DFT results

r2SCAN+rVV10 predicts that tetrakis(dimethylamido)titanium adsorbed on clean (111) surface of copper (in-plane cell area 0.88 nm²) (remark: crowded by its periodic images) has a shortest distance from the molecule's N to the surface's Cu of 2.14 Å, a shortest distance from the molecule's Ti to the surface's Cu of 2.98 Å, an elongation of the molecule's most stretched Ti-N bond on adsorption of 5 % and a net Bader charge of the adsorbed molecule of 0.00 e.